Simulation summary

Calculations on Hf2TiIrO8 in C2/m (-3% biaxial strain in the (001) plane) with MACE-MPA-0 (machine-learned potential) yield a V/N of 11.7 Å3/atom.

With r2SCAN, we obtain for Mn₃Ru₄Zn in R3̄m (cell parameters taken from Ta₃Ru₄Zn) (remark: doubtful) a calculated electronic band gap of 0.00 eV.

With PBEsol, we obtain for TaCo₂ in Fd3̄m (under uniaxial strain of -3% in the [111] direction) a magnetic moment of 0.19 μB/atom.

Calculations on Hf₂ZrTiSi₄ in Pm (under uniaxial strain of -4.5% in the [100] direction) with r2SCAN yield an a-axis lattice constant of 4.966 Å, a lattice parameter b of 3.774 Å, a lattice parameter c of 6.926 Å, a D_calc of 7.784 g/cm^3, an avg. NN distance rNN of 2.521 Å and a minimum first-shell coordination distance d_min of Zr of 2.636 Å.

Calculations on Zr₂CrAg in P4/mmm (cell parameters taken from Zr₂MoAg) with LAK yield a near-Fermi-level density of states (DOS, window half-width ≈ 0.2 eV) of 0.957 states/eV per atom and a Fermi-surface average of vF of 3.144 10⁵ m/s.

Calculations on V₈MnAu₂Al in Pmmm with PBE yield a V/N of 14.2 Å3/atom.

With r2SCAN, we obtain for CaAuBi in P6₃mc a calculated electronic band gap of 0.00 eV.

Calculations on HfPdCo in I4mm with PBEsol+SOC yield a magnetic moment of 0.33 μB/atom.